DFT results

CsPb2PdBr8 (P-1)
functional: r2SCAN+rVV10
splitting between the top valence band and the next same-spin band: 0.32 eV